r2SCAN+rVV10 run on Na₃ScPu₂Se₆ in C2/m, No. 12 finished: occupation n_3d per Sc atom = 1.6, occupation n_6d per Pu atom = 2.1, occupation n_5f per Pu atom = 5.3, occupied Pu 5f band centre relative to the VBM = -0.89 eV, occupation n_4p per Se atom = 4.7, occupied Se 4p band centre relative to the VBM = -2.81 eV
r2SCAN run on YMgCu in C2/m finished: occupation n_4d per Y atom = 2.4, barycentre of the filled part of the Y 4d band referenced to the Fermi energy = -1.76 eV, occupation n_3d per Cu atom = 9.7, barycentre of the filled part of the Cu 3d band referenced to the Fermi energy = -3.39 eV
r2SCAN+rVV10 run on C₄H₆AgN₃O₅ in Pnma, No. 62 finished: occupation n_4d per Ag atom = 9.9, occupied Ag 4d band centre relative to the VBM = -1.19 eV, occupation n_2p per C atom = 2.3, occupied C 2p band centre relative to the VBM = -6.57 eV, occupation n_2p per O atom = 4.6, occupied O 2p band centre relative to the VBM = -4.14 eV
r2SCAN run on CePrN2 in R-3m finished: occupation n_2p per N atom = 4.0, barycentre of the filled part of the N 2p band referenced to the Fermi energy = -2.70 eV
r2SCAN run on YMgSi in P6̄2m, No. 189 finished: occupation n_4d per Y atom = 2.3, barycentre of the filled part of the Y 4d band referenced to the Fermi energy = -2.23 eV, occupation n_3p per Si atom = 3.6, barycentre of the filled part of the Si 3p band referenced to the Fermi energy = -2.68 eV
r2SCAN run on Bi₂GaO₅ in C2/c, No. 15 finished: occupation n_4p per Ga atom = 0.8, barycentre of the filled part of the Ga 4p band referenced to the Fermi energy = -4.13 eV, occupation n_2p per O atom = 5.0, barycentre of the filled part of the O 2p band referenced to the Fermi energy = -3.15 eV
r2SCAN run on Dy2BiO2 in I4/mmm finished: occupation n_5d per Dy atom = 1.4, barycentre of the filled part of the Dy 5d band referenced to the Fermi energy = -4.62 eV, occupation n_6s per Bi atom = 1.8, barycentre of the filled part of the Bi 6s band referenced to the Fermi energy = -10.68 eV, occupation n_6p per Bi atom = 3.7, barycentre of the filled part of the Bi 6p band referenced to the Fermi energy = -2.05 eV
r2SCAN run on ScTi₂AlN in P4/mmm, No. 123 finished: occupation n_2p per N atom = 4.2, barycentre of the filled part of the N 2p band referenced to the Fermi energy = -5.19 eV
r2SCAN run on ScPdAg in Cmcm, No. 63 finished: occupation n_3d per Sc atom = 1.8, barycentre of the filled part of the Sc 3d band referenced to the Fermi energy = -2.40 eV, occupation n_4d per Pd atom = 9.3, barycentre of the filled part of the Pd 4d band referenced to the Fermi energy = -3.48 eV, occupation n_4d per Ag atom = 9.8, barycentre of the filled part of the Ag 4d band referenced to the Fermi energy = -5.29 eV
r2SCAN run on Ca2Bi2O5 in P-1 finished: occupation n_6s per Bi atom = 1.6, occupied Bi 6s band centre relative to the VBM = -8.17 eV, occupation n_6p per Bi atom = 1.6, occupied Bi 6p band centre relative to the VBM = -3.07 eV, occupation n_2p per O atom = 5.1, occupied O 2p band centre relative to the VBM = -1.87 eV
r2SCAN+rVV10 run on Rb₂Cd₂PdBr₈ in C2/m, No. 12 finished: occupation n_4p per Rb atom = 6.0, occupied Rb 4p band centre relative to the VBM = -9.56 eV, occupation n_4d per Cd atom = 10, occupied Cd 4d band centre relative to the VBM = -7.67 eV, occupation n_4d per Pd atom = 8.9, occupied Pd 4d band centre relative to the VBM = -1.48 eV
r2SCAN run on Pd4Cu3Zn2 in P-3m1 finished: occupation n_4d per Pd atom = 9.5, barycentre of the filled part of the Pd 4d band referenced to the Fermi energy = -2.89 eV, occupation n_3d per Cu atom = 9.8, barycentre of the filled part of the Cu 3d band referenced to the Fermi energy = -2.45 eV, occupation n_3d per Zn atom = 10, barycentre of the filled part of the Zn 3d band referenced to the Fermi energy = -7.22 eV
r2SCAN run on Sc₄RuCu₂Al in R3̄m, No. 166 finished: occupation n_3p per Al atom = 2.8, barycentre of the filled part of the Al 3p band referenced to the Fermi energy = -2.17 eV
r2SCAN+rVV10 run on C₁₆H₁₅CdClN₂O₂S in P1̄, No. 2 finished: occupation n_2p per C atom = 2.7, occupied C 2p band centre relative to the VBM = -5.27 eV, occupation n_2p per O atom = 4.5, occupied O 2p band centre relative to the VBM = -4.71 eV, occupation n_3p per S atom = 4.4, occupied S 3p band centre relative to the VBM = -2.57 eV
r2SCAN run on MgCuAgGa in F4̄3m, No. 216 finished: occupation n_3d per Cu atom = 9.8, barycentre of the filled part of the Cu 3d band referenced to the Fermi energy = -3.41 eV, occupation n_4d per Ag atom = 9.8, barycentre of the filled part of the Ag 4d band referenced to the Fermi energy = -5.94 eV, occupation n_4s per Ga atom = 1.5, barycentre of the filled part of the Ga 4s band referenced to the Fermi energy = -6.95 eV
r2SCAN+rVV10 run on RbNa3Ca4Cl12 in Im-3 finished: occupation n_4p per Rb atom = 6.0, occupied Rb 4p band centre relative to the VBM = -8.28 eV, occupation n_3p per Cl atom = 5.8, occupied Cl 3p band centre relative to the VBM = -0.89 eV
r2SCAN+rVV10 run on BaLaAgSe₃ in Pnma, No. 62 finished: occupation n_4d per Ag atom = 9.8, occupied Ag 4d band centre relative to the VBM = -3.89 eV, occupation n_5p per Ba atom = 6.0, occupied Ba 5p band centre relative to the VBM = -12.81 eV, occupation n_5d per La atom = 1.8, occupation n_4f per La atom = 0.2
r2SCAN run on ScNiGa in Pnma, No. 62 finished: occupation n_4p per Ga atom = 2.7, barycentre of the filled part of the Ga 4p band referenced to the Fermi energy = -2.72 eV
r2SCAN+U run on NiSc₂GeO₆ in R3, No. 146 finished: occupation n_4p per Ge atom = 0.9, occupied Ge 4p band centre relative to the VBM = -4.49 eV, occupation n_2p per O atom = 5.0, occupied O 2p band centre relative to the VBM = -2.35 eV
r2SCAN run on Y₂Ni₃PdGe₄ in P4̄m2, No. 115 finished: occupation n_4d per Y atom = 2.1, barycentre of the filled part of the Y 4d band referenced to the Fermi energy = -2.78 eV, occupation n_3d per Ni atom = 8.9, barycentre of the filled part of the Ni 3d band referenced to the Fermi energy = -2.21 eV, occupation n_4d per Pd atom = 9.2, barycentre of the filled part of the Pd 4d band referenced to the Fermi energy = -3.85 eV
r2SCAN+U run on CuZnCoF₆ in C2/c, No. 15 finished: occupation n_2p per F atom = 5.7, occupied F 2p band centre relative to the VBM = -4.30 eV
r2SCAN run on Cu6TiGeSe8 in F-43m finished: occupation n_4p per Ge atom = 2.2, occupation n_4p per Se atom = 4.7, barycentre of the filled part of the Se 4p band referenced to the Fermi energy = -3.40 eV
r2SCAN+U run on Ca₃ZnMnO₆ in R3̄c, No. 167 finished: occupation n_3d per Zn atom = 10, occupied Zn 3d band centre relative to the VBM = -4.71 eV, occupation n_3d per Mn atom = 4.8, occupied Mn 3d band centre relative to the VBM = -3.61 eV, occupation n_2p per O atom = 5.2, occupied O 2p band centre relative to the VBM = -2.03 eV
r2SCAN run on MnZn₈ in I4/mmm, No. 139 finished: occupation n_3d per Mn atom = 5.9, barycentre of the filled part of the Mn 3d band referenced to the Fermi energy = -2.97 eV, occupation n_3d per Zn atom = 10, barycentre of the filled part of the Zn 3d band referenced to the Fermi energy = -7.94 eV
r2SCAN run on Zr₃Co₄Ga₂ in C2/m, No. 12 finished: occupation n_4d per Zr atom = 3.1, barycentre of the filled part of the Zr 4d band referenced to the Fermi energy = -2.27 eV, occupation n_3d per Co atom = 7.9, barycentre of the filled part of the Co 3d band referenced to the Fermi energy = -2.18 eV, occupation n_4s per Ga atom = 1.2, barycentre of the filled part of the Ga 4s band referenced to the Fermi energy = -7.46 eV
r2SCAN run on Pt₃In₂Bi in Cmcm, No. 63 finished: occupation n_5d per Pt atom = 9.0, barycentre of the filled part of the Pt 5d band referenced to the Fermi energy = -3.33 eV, occupation n_5s per In atom = 1.2, barycentre of the filled part of the In 5s band referenced to the Fermi energy = -5.78 eV, occupation n_5p per In atom = 1.9, barycentre of the filled part of the In 5p band referenced to the Fermi energy = -3.63 eV
r2SCAN run on Ni₇PdSi₈ in P1̄, No. 2 finished: occupation n_3d per Ni atom = 8.9, barycentre of the filled part of the Ni 3d band referenced to the Fermi energy = -3.03 eV, occupation n_4d per Pd atom = 9.2, barycentre of the filled part of the Pd 4d band referenced to the Fermi energy = -5.05 eV, occupation n_3p per Si atom = 2.9, barycentre of the filled part of the Si 3p band referenced to the Fermi energy = -4.71 eV
r2SCAN run on Y₂Ni₂Ga₇Ge in I4mm, No. 107 finished: occupation n_4p per Ga atom = 2.1, barycentre of the filled part of the Ga 4p band referenced to the Fermi energy = -3.76 eV, occupation n_4s per Ge atom = 1.4, barycentre of the filled part of the Ge 4s band referenced to the Fermi energy = -8.39 eV, occupation n_4p per Ge atom = 2.6, barycentre of the filled part of the Ge 4p band referenced to the Fermi energy = -3.08 eV
r2SCAN+U+rVV10 run on Cs₄CoO₄ in I4̄2m, No. 121 finished: occupation n_5p per Cs atom = 5.9, occupied Cs 5p band centre relative to the VBM = -8.10 eV, occupation n_3d per Co atom = 6.8, occupied Co 3d band centre relative to the VBM = -4.48 eV, occupation n_2p per O atom = 5.2, occupied O 2p band centre relative to the VBM = -1.48 eV
r2SCAN run on Pt₃Au₅ in P2/m, No. 10 finished: occupation n_5d per Pt atom = 9.1, barycentre of the filled part of the Pt 5d band referenced to the Fermi energy = -2.64 eV, occupation n_5d per Au atom = 9.7, barycentre of the filled part of the Au 5d band referenced to the Fermi energy = -4.21 eV
r2SCAN run on Ni2HfGe in P63/mmc finished: occupation n_3d per Ni atom = 8.8, barycentre of the filled part of the Ni 3d band referenced to the Fermi energy = -2.51 eV, occupation n_5d per Hf atom = 3.1, barycentre of the filled part of the Hf 5d band referenced to the Fermi energy = -2.99 eV, occupation n_4s per Ge atom = 1.4, barycentre of the filled part of the Ge 4s band referenced to the Fermi energy = -9.96 eV
r2SCAN+rVV10 run on C9H10BrNO in Cc finished: occupation n_2p per C atom = 2.8, occupied C 2p band centre relative to the VBM = -4.73 eV, occupation n_1s per H atom = 0.7, occupied H 1s band centre relative to the VBM = -5.32 eV, occupation n_2p per O atom = 4.8, occupied O 2p band centre relative to the VBM = -2.73 eV